DFT results

SnMoS4 [P2_1/m, #11] ((001) in-plane biaxial strain of -1.5%, no out-of-plane cell relaxation) was studied in RPBE, where its calculated band gap equals 0.00 eV.

TaW3S6Te2 [P3m1, #156] (uniaxial [1-100] strain of +0.75%) was studied in PBE+D3(BJ), where its mean transverse strain equals -0.205 %.